Formula, Symmetry, experiment, Theory, G-modulus [GPa], E [GPa]
pyrochlore Gd₂Ru₂O₇, -, -, r2SCAN+U, 95, 248
hexagonal CaRh₆SiAs₃, "P6̄m2, No. 187", -, DFT-r2SCAN, 78, 205
monoclinic La₂O(CN₂)₂, "C2/c, No. 15", -, r2SCAN+rVV10, 40, 106
anhydrite (CaSO₄), -, "shear modulus = 34 GPa (anhydrite), Young's modulus = 79 GPa (anhydrite)", r2SCAN+rVV10, 34, 89
Y3Rh7As4, C2/m, -, DFT-r2SCAN, 73, 191
Ba11In6O3, I4/mcm, -, r2SCAN+rVV10, 21, 52
GdBCO (Ba₂GdCu₃O₇), -, -, r2SCAN+U, 63, 161
orthorhombic Ti₂Ni₃Cu₃, "Pmm2, No. 25", -, DFT-r2SCAN, 70, 186
tetragonal Sc₁₆RhAl₄₇, "I4/mmm, No. 139", -, DFT-r2SCAN, 80, 188
Pd2SnAs, P21/c, -, r2SCAN+rVV10, 23, 64
perovskite YGaO₃, "Pnma, No. 62", -, r2SCAN+rVV10, 96, 250
monoclinic Bi₂InO₄F, "P2/m, No. 10", -, DFT-r2SCAN, 23, 65
orthorhombic Zr₄CO, "Pnc2, No. 30", -, DFT-r2SCAN, 78, 202
tetragonal W₄Mo₃, "I4/mmm, No. 139", -, DFT-r2SCAN, 147, 378
Sn2AsTe4, C2/m, -, r2SCAN+rVV10, 15, 40
tetragonal BaMg₄Si₂, "P4₂/mnm, No. 136", -, DFT-r2SCAN, 33, 81
tetragonal Ba₃Nb₄O₁₂, "P4/mmm, No. 123", -, DFT-r2SCAN, 105, 266
La5AuTe4, I4/m, -, r2SCAN+rVV10, 28, 73
orthorhombic BaCd₂O₃, "Pmmn, No. 59", -, DFT-r2SCAN, 35, 94
monoclinic GeSeS, "P2₁/c, No. 14", -, DFT-r2SCAN, 7, 16
orthorhombic SrSi₂, "Pnma, No. 62", -, r2SCAN+rVV10, 26, 65
alpha-Ta₅Si₃, -, -, DFT-r2SCAN, 146, 362
tetragonal Cu₁₆MgFe₇Sn₈Se₃₂, "I4̄2m, No. 121", -, DFT-r2SCAN, 24, 64
orthorhombic TaAl, "Cmmm, No. 65", -, DFT-r2SCAN, 67, 178